HSE06 ΔSCF on r2SCAN geometries gives an In atom (neighbours O at 2.08, 2.10, 2.18 and 2.20 Å; H at 1.76 Å; nearest metal Ga at 2.98 Å; 1.76 Å from the defect) at interstitial H (charge -1; as H on metal; nearest metals In at 1.8 Å, Ga at 2.5 Å, Ga at 2.7 Å, Ga at 2.9 Å and Ga at 3.0 Å) in amorphous In-Ga oxide (In:Ga = 1:5) (remark: not checked against measurements; a learned potential made the glass; usually not the lowest form at this charge; without the cell's charged background, about 0.2 eV higher per unit of positive charge) a core-level In 3d binding-energy shift (relative to its element's mean in the defect-free film) of -0.62 eV.
r2SCAN ΔSCF predicts that an In atom (with a share of the trapped electrons; neighbours O at 2.05, 2.21 and 2.22 Å; nearest metal Zn at 2.71 Å; 3.73 Å from the defect) at interstitial H (charge -1; as a hydroxyl; nearest metals In at 2.7 Å, Zn at 2.7 Å, Zn at 2.7 Å, Ga at 2.9 Å and Zn at 3.0 Å) in amorphous In-Ga-Zn-O (In:Ga:Zn = 2:1:2) (remark: not checked against measurements; a learned potential made the glass; metals trap two of the electrons, and in HSE06 such forms are almost never as stable as charge +1; includes a lasting rearrangement of the glass; without the cell's charged background, about 0.2 eV higher per unit of positive charge) has a core-level In 3d binding-energy shift (relative to its element's mean in the defect-free film) of -0.34 eV.
r2SCAN ΔSCF on HSE06 geometries gives an In atom (bonded to 5 O at 2.04 to 2.32 Å; 3.2 Å from the defect's centre; 0.9 Å into the amorphous InGaZnO4 from the interface) at an O vacancy with added N (charge +4; spin moment 1 μB; 3.4 Å into the amorphous InGaZnO4 from the interface) in a stack of non-crystalline Al2O3 layer over a non-crystalline InGaZnO4 underlayer (remark: atoms' shifts narrowly missed their lab check; one small model of the interface; the mean of any spin-split line; includes a wider rearrangement of the stack; an unsure alignment; atoms move off their sites; the defect has rebonded away from its first site) a core-level In 3d binding-energy shift (relative to the mean line inside the amorphous InGaZnO4 without the defect) of 1.23 eV.
LAK ΔSCF on r2SCAN geometries gives an In atom (neighbours O at 2.13, 2.13, 2.18, 2.21 and 2.23 Å; H at 1.86 Å; nearest metal Ga at 3.13 Å; 1.86 Å from the defect) at an O vacancy with one H 4.1 Å away (charge -1; as H on metal; the missing O was bonded to 3 In and 1 Ga; the metals nearest to the vacant site are In at 1.6 Å, In at 1.7 Å, In at 2.5 Å, In at 3.3 Å and In at 3.4 Å) in amorphous In-Ga-Zn oxide (In:Ga:Zn = 4:1:1) (remark: not checked against measurements; a learned potential made the glass; it may ionize in a larger cell; metals trap two of the electrons, and in HSE06 such forms are almost never as stable as charge +1; without the cell's charged background, about 0.2 eV higher per unit of positive charge) a core-level In 3d binding-energy shift (relative to its element's mean in the defect-free film) of -0.25 eV.
HSE06 ΔSCF on r2SCAN geometries predicts that an In atom (with a share of the trapped electrons; neighbours O at 2.13, 2.16, 2.20 and 2.43 Å; nearest metal Zn at 2.80 Å; 2.62 Å from the defect) at interstitial H (charge -1; as a hydroxyl; nearest metals Zn at 2.3 Å, Zn at 2.4 Å, Ga at 2.6 Å, In at 2.6 Å and In at 3.0 Å) in amorphous In-Ga-Zn-O (In:Ga:Zn = 1:3:2) (remark: not checked against measurements; a learned potential made the glass; metals trap two of the electrons, and in HSE06 such forms are almost never as stable as charge +1; without the cell's charged background, about 0.2 eV higher per unit of positive charge) has a core-level In 3d binding-energy shift (relative to its element's mean in the defect-free film) of -0.42 eV.
HSE06 ΔSCF predicts that an In atom (bonded to 5 O at 2.07 to 2.24 Å; 3.1 Å from the defect's centre; 3.3 Å into the amorphous In2O3 from the interface) at an O vacancy with added N (charge +4; spin moment 1 μB; 0.3 Å into the amorphous In2O3 from the interface) in a stack of non-crystalline HfO2 layer over a non-crystalline In2O3 underlayer (remark: atoms' shifts narrowly missed their lab check; one small model of the interface; the mean of any spin-split line; includes a wider rearrangement of the stack; atoms move off their sites) has a core-level In 3d binding-energy shift (relative to the mean line inside the amorphous In2O3 without the defect) of 0.41 eV.
HSE06 ΔSCF on r2SCAN geometries predicts that an In atom (with a share of the trapped electrons; neighbours O at 2.21, 2.24, 2.36 and 2.37 Å; nearest metal In at 3.07 Å; 2.1 Å from the defect) at an O vacancy holding one H (charge -1; as H on metal; the missing O was bonded to 3 In and 1 Zn; nearest metals In at 2.1 Å, Zn at 2.3 Å, In at 2.4 Å, In at 2.4 Å and In at 3.1 Å) in amorphous In-Ga-Zn-O (In:Ga:Zn = 1:3:6) (remark: not checked against measurements; a learned potential made the glass; it may ionize in a larger cell; metals trap two of the electrons, and in HSE06 such forms are almost never as stable as charge +1; without the cell's charged background, about 0.2 eV higher per unit of positive charge) has a core-level In 3d binding-energy shift (relative to its element's mean in the defect-free film) of -0.79 eV.
HSE06 ΔSCF on r2SCAN geometries predicts that an In atom (neighbours O at 2.07, 2.09, 2.19, 2.20 and 2.21 Å; nearest metal Ga at 3.22 Å; 1.98 Å from the defect) at an O vacancy (charge +2; the missing O was bonded to 1 In and 2 Ga; nearest metals Ga at 2.0 Å, In at 2.0 Å, Ga at 3.0 Å, Ga at 3.1 Å and Ga at 3.5 Å) in amorphous In-Ga-Zn-O (In:Ga:Zn = 2:3:1) (remark: not checked against measurements; a learned potential made the glass; without the cell's charged background, about 0.2 eV higher per unit of positive charge) has a core-level In 3d binding-energy shift (relative to its element's mean in the defect-free film) of 0.47 eV.
r2SCAN ΔSCF gives an In atom (neighbours O at 2.09, 2.14, 2.17, 2.23 and 2.46 Å; H at 1.83 Å; nearest metal Zn at 2.80 Å; 1.83 Å from the defect) at an O vacancy holding two H (charge 0; as two H on metals; the missing O was bonded to 3 In and 1 Zn; nearest metals Zn at 1.9 Å, In at 2.1 Å, In at 2.2 Å, In at 2.8 Å and In at 3.0 Å) in amorphous In-Zn oxide (In:Zn = 1:1) (remark: not checked against measurements; a learned potential made the glass) a core-level In 3d binding-energy shift (relative to its element's mean in the defect-free film) of -0.20 eV.
r2SCAN ΔSCF gives an In atom (with a share of the trapped electrons; neighbours O at 2.23, 2.34, 2.36 and 2.60 Å; nearest metal In at 3.09 Å; 1.5 Å from the defect) at an O vacancy with one H 4.4 Å away (charge -1; as H on metal; the missing O was bonded to 3 In; the metals nearest to the vacant site are In at 1.5 Å, In at 2.2 Å, Ga at 2.5 Å, In at 2.7 Å and In at 3.5 Å) in amorphous In-Ga-Zn-O (In:Ga:Zn = 3:1:2) (remark: not checked against measurements; a learned potential made the glass; it may ionize in a larger cell; metals trap two of the electrons, and in HSE06 such forms are almost never as stable as charge +1; includes a lasting rearrangement of the glass; without the cell's charged background, about 0.2 eV higher per unit of positive charge) a core-level In 3d binding-energy shift (relative to its element's mean in the defect-free film) of -0.31 eV.
r2SCAN ΔSCF gives an In atom (neighbours O at 2.09, 2.17, 2.19, 2.21, 2.25 and 2.30 Å; nearest metal In at 3.12 Å; 2.39 Å from the defect) at interstitial H (charge +1; as a hydroxyl; nearest metals In at 2.4 Å, In at 2.6 Å, In at 2.7 Å, In at 2.8 Å and In at 3.1 Å) in amorphous In-Ga-Zn-O (In:Ga:Zn = 10:1:1) (remark: not checked against measurements; a learned potential made the glass; without the cell's charged background, about 0.2 eV higher per unit of positive charge) a core-level In 3d binding-energy shift (relative to its element's mean in the defect-free film) of 0.25 eV.
r2SCAN ΔSCF gives an In atom (neighbours O at 2.07, 2.07, 2.08, 2.09 and 2.18 Å; nearest metal Zn at 3.22 Å; 2.63 Å from the defect) at interstitial H (charge +1; as a hydroxyl; nearest metals Zn at 2.4 Å, In at 2.6 Å, In at 2.7 Å, In at 2.7 Å and Zn at 3.0 Å) in amorphous In-Zn-O with In:Zn = 2:1 (remark: not checked against measurements; a learned potential made the glass; includes a lasting rearrangement of the glass; without the cell's charged background, about 0.2 eV higher per unit of positive charge) a core-level In 3d binding-energy shift (relative to its element's mean in the defect-free film) of -0.12 eV.
r2SCAN ΔSCF predicts that an In atom (with a share of the trapped electrons; neighbours O at 2.12, 2.18, 2.26 and 2.45 Å; nearest metal Ga at 3.10 Å; 1.76 Å from the defect) at an O vacancy (charge 0; the missing O was bonded to 2 In and 1 Ga; nearest metals In at 1.5 Å, In at 1.8 Å, Ga at 2.2 Å, In at 3.6 Å and Ga at 3.7 Å) in amorphous In-Ga-Zn oxide (In:Ga:Zn = 3:2:1) (remark: not checked against measurements; a learned potential made the glass; the structure isn't a minimum in HSE06) has a core-level In 3d binding-energy shift (relative to its element's mean in the defect-free film) of -0.23 eV.
LAK ΔSCF on r2SCAN geometries predicts that an In atom (neighbours O at 2.13, 2.17, 2.20, 2.34 and 2.42 Å; H at 1.80 Å; nearest metal In at 3.23 Å; 1.8 Å from the defect) at an O vacancy holding two H (charge 0; as two H on metals; the missing O was bonded to 3 In; nearest metals In at 2.0 Å, In at 2.3 Å, In at 2.5 Å, Zn at 2.9 Å and In at 3.4 Å) in amorphous In-Zn oxide (In:Zn = 5:1) (remark: not checked against measurements; a learned potential made the glass) has a core-level In 3d binding-energy shift (relative to its element's mean in the defect-free film) of 0.08 eV.
r2SCAN ΔSCF predicts that an In atom (with a share of the trapped electrons; neighbours O at 2.16, 2.21, 2.23 and 2.26 Å; nearest metal Zn at 2.63 Å; 2.59 Å from the defect) at interstitial H (charge -1; as a hydroxyl; nearest metals Zn at 2.4 Å, Zn at 2.4 Å, Zn at 2.4 Å, Zn at 2.4 Å and In at 2.5 Å) in amorphous In-Zn-O with In:Zn = 1:2 (remark: not checked against measurements; a learned potential made the glass; it may ionize in a larger cell; metals trap two of the electrons, and in HSE06 such forms are almost never as stable as charge +1; without the cell's charged background, about 0.2 eV higher per unit of positive charge) has a core-level In 3d binding-energy shift (relative to its element's mean in the defect-free film) of -0.55 eV.
HSE06 ΔSCF on r2SCAN geometries predicts that an In atom (neighbours O at 2.05, 2.08, 2.11, 2.13 and 2.33 Å; nearest metal Ga at 2.99 Å; 3.94 Å from the defect) at interstitial H (charge +1; as a hydroxyl; nearest metals In at 2.4 Å, In at 2.6 Å, In at 2.6 Å, In at 2.8 Å and In at 2.9 Å) in amorphous In-Ga oxide (In:Ga = 3:1) (remark: not checked against measurements; a learned potential made the glass; without the cell's charged background, about 0.2 eV higher per unit of positive charge) has a core-level In 3d binding-energy shift (relative to its element's mean in the defect-free film) of 0.46 eV.
LAK ΔSCF on r2SCAN geometries gives the nearest metal to an H on metal at interstitial H (charge -1) in In2O3 in the amorphous phase (remark: not checked against measurements; a learned potential made the glass; without the cell's charged background, about 0.2 eV higher per unit of positive charge; some sites aren't minima in HSE06; some sites include a lasting rearrangement of the glass; most sites probably have a lower form) a core-level In 3d binding-energy shift (relative to its element's mean in the defect-free film, mean over 28 sites where that is In) of -0.16 eV, a core-level In 3d binding-energy shift (relative to its element's mean in the defect-free film, lowest of 28 sites where that is In) of -0.57 eV, a core-level In 3d binding-energy shift (relative to its element's mean in the defect-free film, highest of 28 sites where that is In) of 0.28 eV, a core-level In 3d binding-energy shift (relative to its element's mean in the defect-free film, mean over the 8 sites where it's bonded to 4 O and 1 H) of -0.12 eV, a core-level In 3d binding-energy shift (relative to its element's mean in the defect-free film, mean over the 16 sites where it's bonded to 5 O and 1 H) of -0.23 eV and a core-level In 3d binding-energy shift (relative to its element's mean in the defect-free film, mean over the 3 sites where it's bonded to 6 O and 1 H) of 0.04 eV.
HSE06 ΔSCF on r2SCAN geometries gives an In atom (with a share of the trapped electrons; neighbours O at 2.07, 2.11, 2.21 and 2.64 Å; nearest metal In at 2.74 Å; 3.52 Å from the defect) at interstitial H (charge -1; as a hydroxyl; nearest metals Zn at 2.4 Å, Zn at 2.5 Å, Ga at 2.5 Å, In at 2.8 Å and Ga at 3.0 Å) in amorphous In-Ga-Zn-O (In:Ga:Zn = 2:1:3) (remark: not checked against measurements; a learned potential made the glass; metals trap two of the electrons, and in HSE06 such forms are almost never as stable as charge +1; includes a lasting rearrangement of the glass; without the cell's charged background, about 0.2 eV higher per unit of positive charge) a core-level In 3d binding-energy shift (relative to its element's mean in the defect-free film) of -0.14 eV.
PBEsol ΔSCF on r2SCAN geometries gives In on Ga's site next to O on N's site in wurtzite GaN [P63mc] (charge +1, atom: In with 3 N at 2.08 to 2.09 Å and 1 O at 2.17 Å, part of the defect) (remark: such values missed their lab check, which had only other elements) a core-level In 3d binding-energy shift (relative to In on Ga's site at charge 0) of 0.82 eV.
HSE06 ΔSCF on r2SCAN geometries predicts that the metal atom (of those within 4 Å) whose 1s level changes most at interstitial H (charge +1) in amorphous In-Ga-O with In:Ga = 1:1 (remark: not checked against measurements; a learned potential made the glass; without the cell's charged background, about 0.2 eV higher per unit of positive charge; some sites include a lasting rearrangement of the glass) has a core-level In 3d binding-energy shift (relative to its element's mean in the defect-free film, lowest of 19 sites where that is In) of -0.31 eV, a core-level In 3d binding-energy shift (relative to its element's mean in the defect-free film, highest of 19 sites where that is In) of 0.78 eV, a core-level In 3d binding-energy shift (relative to its element's mean in the defect-free film, mean over the 13 sites where it's bonded to 5 O) of 0.40 eV and a core-level In 3d binding-energy shift (relative to its element's mean in the defect-free film, mean over the 5 sites where it's bonded to 6 O) of 0.13 eV.
r2SCAN ΔSCF predicts that an In atom (neighbours O at 2.14, 2.14, 2.14, 2.26, 2.33 and 2.45 Å; nearest metal Zn at 3.06 Å; 2.08 Å from the defect) at an O vacancy (charge +2; the missing O was bonded to 2 In and 2 Zn; nearest metals In at 2.1 Å, Zn at 2.4 Å, In at 2.5 Å, Zn at 2.7 Å and Zn at 2.9 Å) in amorphous In-Ga-Zn-O (In:Ga:Zn = 5:1:3) (remark: not checked against measurements; a learned potential made the glass; includes a lasting rearrangement of the glass; without the cell's charged background, about 0.2 eV higher per unit of positive charge) has a core-level In 3d binding-energy shift (relative to its element's mean in the defect-free film) of 0.27 eV.
LAK ΔSCF on r2SCAN geometries predicts that an In atom (with a share of the trapped electrons; neighbours O at 2.14, 2.20, 2.33, 2.37 and 2.43 Å; nearest metal Zn at 2.90 Å; 1.94 Å from the defect) at an O vacancy (charge 0; the missing O was bonded to 2 In and 2 Zn; nearest metals Zn at 1.7 Å, In at 1.9 Å, In at 2.3 Å, Zn at 2.3 Å and Zn at 2.9 Å) in amorphous In-Zn oxide (In:Zn = 1:5) (remark: not checked against measurements; a learned potential made the glass; it may ionize in a larger cell) has a core-level In 3d binding-energy shift (relative to its element's mean in the defect-free film) of -0.37 eV.
HSE06 ΔSCF on r2SCAN geometries predicts that an In atom (with a share of the trapped electrons; neighbours O at 2.12, 2.15, 2.18 and 2.29 Å; nearest metal Ga at 2.66 Å; 1.68 Å from the defect) at an O vacancy with one H 3.4 Å away (charge -1; as H on metal; the missing O was bonded to 3 In and 1 Zn; the metals nearest to the vacant site are Ga at 1.6 Å, In at 1.7 Å, In at 2.4 Å, Zn at 3.0 Å and In at 3.6 Å) in amorphous In-Ga-Zn-O (In:Ga:Zn = 2:1:1) (remark: not checked against measurements; a learned potential made the glass; metals trap two of the electrons, and in HSE06 such forms are almost never as stable as charge +1; without the cell's charged background, about 0.2 eV higher per unit of positive charge) has a core-level In 3d binding-energy shift (relative to its element's mean in the defect-free film) of -0.56 eV.